Computed values

At the r2SCAN+rVV10 level, Zr(NMe2)4 adsorbed on fluorinated rutile SnO2(110), with 4.7 terminal F and 4.7 bridging F per nm² (coverage 0.78 per nm², intact) (remark: a lower structure may have been missed; at best metastable, as a reacted form is lower in r2SCAN+rVV10) shows a shortest adsorbate–surface Zr–F distance of 2.14 Å and a largest Zr-N bond length change, adsorbed minus free molecule of 0.255 Å. According to r2SCAN+rVV10, ZrCl4 adsorbed on α-quartz SiO2(0001) with 9.7 F per nm² (coverage 0.70 per nm², intact) has a shortest adsorbate–surface Zr–F distance of 2.50 Å and a largest Zr-Cl bond length change, adsorbed minus free molecule of 0.028 Å.